Computed values

When a molybdenum-for-iron substitution in Heusler FeCo2Ge (site fraction 1/8) is calculated with PBEsol, the density of states within about 0.4 eV of the Fermi energy is 1.044 states/eV per atom, the electron spin polarization in an energy window around EF is -59.88 %, the total magnetization of the cell is 42.58 Bohr magnetons and the highest spin moment of any atom is 2.797 Bohr magnetons.
When a neutral tungsten monovacancy in Nb2WSi6 in C222 (periodic cell with 36 atoms) is calculated with PBEsol, the density of states within about 0.4 eV of the Fermi energy is 0.322 states/eV per atom.
When PdNi3Ga3Al in R3 is calculated with HISS, the density of states within about 0.4 eV of the Fermi energy is 0.246 states/eV per atom.
When Zr3ON in R3c is calculated with r²SCAN, the density of states within about 0.4 eV of the Fermi energy is 0.412 states/eV per atom and the Zr3O2–Zr3N2 mixing energy (R-3c endmembers as reference) is -11.47 meV per atom.
We ran r²SCAN on a neutral oxygen monovacancy (5-fold site) in Ba2CuTeO6 in I4/mmm (periodic cell with 30 atoms) and found that its density of states within about 0.4 eV of the Fermi energy is 0.124 states/eV per atom, its electron spin polarization in an energy window around EF is -49.44 %, its total magnetization of the cell is 1.422 Bohr magnetons and its highest spin moment of any atom is 0.546 Bohr magnetons.
We ran PBEsol on Fe substituting for Ni in Pt7Ni2 in P-31m (1 in 6) and found that its density of states within about 0.4 eV of the Fermi energy is 1.313 states/eV per atom, its electron spin polarization in an energy window around EF is -26.13 %, its total magnetization of the cell is 12 Bohr magnetons and its highest spin moment of any atom is 3.276 Bohr magnetons.
When a neutral manganese antisite on the rhodium site in Hf2MnRh in P4/mmm (periodic cell with 32 atoms) is calculated with PBEsol, the density of states within about 0.4 eV of the Fermi energy is 0.691 states/eV per atom.
We ran HSE06 on a germanium-for-phosphorus substitution (next to 5 Nb and 1 Ta) in Ta2Nb4As3P3 in Cm (site fraction 1/9) and found that its density of states within about 0.4 eV of the Fermi energy is 0.171 states/eV per atom.
When a tungsten-for-hafnium substitution in Hf2ZrTaSi2 in Fmm2 (site fraction 1/12) is calculated with r²SCAN, the density of states within about 0.4 eV of the Fermi energy is 0.433 states/eV per atom.
We ran HSE06+D3(BJ) on a neutral selenium monovacancy in TaSnS3Se in P3m1 (periodic cell with 24 atoms) and found that its density of states within about 0.4 eV of the Fermi energy is 0.122 states/eV per atom.
We ran PBEsol on BaAg4Zn in P-6m2 and found that its density of states within about 0.4 eV of the Fermi energy is 0.424 states/eV per atom, its G_Hill is 24.88 GPa, its Young's modulus (Voigt–Reuss–Hill average) is 66.70 GPa, its single-crystal elastic constant C11 is 98.66 GPa, its single-crystal elastic constant C12 is 47.95 GPa and its single-crystal elastic constant C13 is 54.99 GPa.
We ran LDA on a tellurium-for-molybdenum substitution in vanadyl molybdate (VMoO5) in P4/n (site fraction 1/4) and found that its density of states within about 0.4 eV of the Fermi energy is 0.241 states/eV per atom, its total magnetization of the cell is 0.001 Bohr magnetons and its highest spin moment of any atom is 0.000 Bohr magnetons.
We ran HSE06 on a neutral hafnium monovacancy (site 5 of 5) in Hf5ZrC3N3 in P3m1 (periodic cell with 36 atoms) and found that its density of states within about 0.4 eV of the Fermi energy is 0.131 states/eV per atom.
When YZr2Ni9 in R-3m is calculated with PBEsol, the density of states within about 0.4 eV of the Fermi energy is 1.012 states/eV per atom, the G_Hill is 75.77 GPa, the Young's modulus (Voigt–Reuss–Hill average) is 199.6 GPa, the single-crystal elastic constant C11 is 291.4 GPa, the single-crystal elastic constant C12 is 139.6 GPa and the single-crystal elastic constant C13 is 116.5 GPa.
When a niobium-for-palladium substitution in Pd2In3 in P-3m1 (doped with 16.7% niobium) is calculated with r2SCAN-L, the density of states within about 0.4 eV of the Fermi energy is 0.457 states/eV per atom.
We ran MS-B86bl on PdPtNi6B4 in Amm2 and found that its density of states within about 0.4 eV of the Fermi energy is 0.597 states/eV per atom.
When a neutral hafnium antisite on the indium site in Hf6PtIn2 in P-62m (periodic cell with 27 atoms) is calculated with r²SCAN, the density of states within about 0.4 eV of the Fermi energy is 0.804 states/eV per atom.
We ran PBEsol on a cobalt-for-nickel substitution (4-fold site) in CaLa2Ni4Ga2 in C2/m (site fraction 1/12) and found that its density of states within about 0.4 eV of the Fermi energy is 0.696 states/eV per atom.
When MoReS3Se in Cm is calculated with HISS, the density of states within about 0.4 eV of the Fermi energy is 0.309 states/eV per atom.
When SrAuSn in P-6m2 is calculated with HSE06, the density of states within about 0.4 eV of the Fermi energy is 0.260 states/eV per atom.
When a tungsten-for-tantalum substitution (next to 6 Al and 6 Ta) in Ta2Al in I41/amd (site fraction 1/16) is calculated with TM, the density of states within about 0.4 eV of the Fermi energy is 0.540 states/eV per atom.
We ran HSE06 on Sn substituting for Al in MoPd6Al in P4/mmm (1 in 4) and found that its density of states within about 0.4 eV of the Fermi energy is 0.320 states/eV per atom, its electron spin polarization in an energy window around EF is 48.22 % and its highest spin moment of any atom is 1.527 Bohr magnetons.
We ran vdW-DF3-opt1 on a neutral iridium monovacancy (site 3 of 4) in ZrTa3Ir4Si4 in Pm (periodic cell with 24 atoms) and found that its density of states within about 0.4 eV of the Fermi energy is 0.450 states/eV per atom.
We ran MS-B86bl on Ta2Nb4CN5 in C2/m and found that its density of states within about 0.4 eV of the Fermi energy is 0.278 states/eV per atom.